Simulation summary

Compound  Symmetry  Method  Result
potassium neptunium zirconium sulfide (K3NpZr2S6)  No. 12  r²SCAN  unsigned on-site spin magnetic moment (Np, w/ SOC) 3.36 Bohr magnetons; unsigned on-site spin magnetic moment (Zr, w/ SOC) 0.31 Bohr magnetons
potassium lithium uranium sulfide (K2Li2US4)  No. 12  r²SCAN  unsigned on-site spin magnetic moment (U, w/ SOC) 1.77 Bohr magnetons; total spin moment M_spin with spin–orbit coupling (SOC) 1.87 μB per formula unit
La2Am  R-3m  r²SCAN  unsigned on-site spin magnetic moment (Am, w/ SOC) 6.86 Bohr magnetons; total spin moment M_spin with spin–orbit coupling (SOC) 7.28 μB per formula unit
potassium barium uranium chloride (KBaUCl6)  No. 163  r2SCAN+U  unsigned on-site spin magnetic moment (U, w/ SOC) 2.61 Bohr magnetons; total spin moment M_spin with spin–orbit coupling (SOC) 2.90 μB per formula unit
silver plutonium bromide (AgPuBr6)  No. 12  r2SCAN+rVV10  unsigned on-site spin magnetic moment (Ag, w/ SOC) 0.24 Bohr magnetons; unsigned on-site spin magnetic moment (Pu, w/ SOC) 3.70 Bohr magnetons; unsigned on-site spin magnetic moment (Br, w/ SOC) 0.11 Bohr magnetons
Mg3HfAu4  P4/mmm  r²SCAN  unsigned on-site spin magnetic moment (Hf, w/ SOC) 0.29 Bohr magnetons
intermetallic VCuSn2  No. 129  r²SCAN  unsigned on-site spin magnetic moment (V, w/ SOC) 2.44 Bohr magnetons
intermetallic Fe2WAl  No. 123  r²SCAN  unsigned on-site spin magnetic moment (Fe, w/ SOC) 2.13 Bohr magnetons
sodium strontium tungsten fluoride (Na2SrWF8)  No. 47  r2SCAN+U  unsigned on-site spin magnetic moment (W, w/ SOC) 1.02 Bohr magnetons; total spin moment M_spin with spin–orbit coupling (SOC) 1.97 μB per formula unit
Cm2CCl2  No. 164  r2SCAN+rVV10  absolute local spin moment on curium including SOC 6.40 Bohr magnetons; unsigned on-site spin magnetic moment (C, w/ SOC) 0.25 Bohr magnetons; total spin moment M_spin with spin–orbit coupling (SOC) 13.66 μB per formula unit
intermetallic NiRh2Ir9  No. 123  r²SCAN  unsigned on-site spin magnetic moment (Ni, w/ SOC) 0.77 Bohr magnetons; total spin moment M_spin with spin–orbit coupling (SOC) 1.91 μB per formula unit
KBa2NpO5  Immm  r2SCAN+U  unsigned on-site spin magnetic moment (Np, w/ SOC) 1.72 Bohr magnetons